With DFT (r2SCAN), we obtain for CuSbTe in Pmn21 a formation energy of 0.01 eV/atom.